At the DFT-PBE level, MnCo2Pd (P4mm) shows a unit cell dimension a of 2.746 Å, a unit cell dimension c of 6.822 Å, a density of 9.012 g/cm³ and an average nearest-neighbour interatomic distance of 2.507 Å.